[r²SCAN, on the structure from r²SCAN] AlNbMoO7 [#146]: optical relative permittivity at the r²SCAN level = 2.86
[r²SCAN, on the structure from r²SCAN+D4] (S4)(PF6)2 [#2]: optical relative permittivity at the r²SCAN level = 2.58
[r²SCAN, on the structure from r²SCAN+rVV10] Li2Hg3S4 [#2]: optical relative permittivity at the r²SCAN level = 6.08
[r²SCAN, on the structure from HSEsol] Ca2PdN2 [#36]: optical relative permittivity at the r²SCAN level = 8.51
[r²SCAN, on the structure from r²SCAN] AcBC2N2 [#2]: optical relative permittivity at the r²SCAN level = 7.77
[r²SCAN, on the structure from r²SCAN+rVV10] Cs2LiAuS2 [#66]: optical relative permittivity at the r²SCAN level = 4.07
[r²SCAN, on the structure from r²SCAN] YRhTe [#216]: optical relative permittivity at the r²SCAN level = 14.97